Calculated properties

We ran GAM on MnCo₂Pd₃Ni₉ (Cm, no. 8) (remark: doubtful: it includes the strain energy of another functional's geometry) and found that its energy of mixing from CoPdNi3 and MnPdNi3 in the R3m structure is -31.87 meV/atom.

When a (001) film of ScAlN₂ (about 8 Å thick ({100} on the underlying cubic axes), with Y for the outermost Sc) is calculated with HSE06, the electron affinity is 1.62 eV.

We ran PBEsol on ZrTaC (P2/m, no. 10) and found that its density of states within about 0.4 eV of the Fermi level is 0.669 states/eV per atom and its energy of mixing from Zr2C and Ta2C in the P-3m1 structure is 41.23 meV/atom.

We ran PBEsol on YNiGa (Pnma, no. 62) and found that its density of states within about 0.4 eV of the Fermi level is 0.673 states/eV per atom.

We ran r2SCAN+D3(BJ) on TiPt3S3TeSe4 (Cm) and found that its formation energy is -0.65 eV per atom.

When Va_P[0] (site 1 of 6) in In₂GaAl₃P₆ (P3m1, no. 156) (36-atom cell) is calculated with PBEsol, the calculated gap between filled and empty levels is 0.000 eV.

We ran PET-MAD-S 1.6 (machine-learned potential) on Va_Pd[0] (next to 8 Pd and 4 Ti) in Ti₂Pd₅ (P-1, no. 2) (28-atom cell, Pd-rich) and found that its formation energy is 2.24 eV.

We ran LDA on N_C[0] (site 1 of 2) in Ti₂CN (P-1, no. 2) (24-atom cell) and found that its density of states within about 0.4 eV of the Fermi level is 0.340 states/eV per atom.

When a (001)-oriented anticotunnite Li₂O surface (8.7 Å film) is calculated with HSE06, the mean distance to the nearest neighbour is 1.877 Å, the distance between the film's outermost nuclei is 7.682 Å and the shortest distance between two atoms is 1.813 Å.

When KRb3Li4Te4 (I4mm) is calculated with AK13, the electron effective mass is 0.74 electron masses.

When a (010) film of Mg₂PtAg₃O₆ (about 14 Å thick ({11-20} on the underlying hexagonal axes)) is calculated with LDA, the work function is 5.00 eV.

We ran PBEsol on the (11-20) surface of Hf6InN (R-3) (8.4 Å film) and found that its work function is 3.67 eV.